Computed values

amorphous InGaZnO4 of low density (4.75 g/cm³), O atom (bonded to 1 In, 1 Ga and 1 Zn at 1.77 to 2.14 Å), defect-free, quenched sample 3 by DFT-r2SCAN (remark: such values missed their lab check; a learned potential made the glass) → ¹⁷O quadrupolar coupling constant C_Q 4.09 MHz, quadrupolar asymmetry parameter η$_{Q}$ 0.72